Calculations on a neutral S vacancy (V_S) (next to 5 Pb and 1 Sn) in Pb₃S₄Sn (#123) (32-atom simulation cell) with DFT-PBE yield an average nearest-neighbor outward relaxation at the defect site of -0.080 Å and a max. displacement of host atoms of 0.354 Å.

With DFT-PBE, we obtain for the (112̄0) surface of BeCTeTi (#160) (6.7 Å thin film) (remark: doubtful: the cells may differ in a second way, such as a distortion that only some of them made, so their differences needn't come from the stated change) an ionisation energy of 4.70 eV.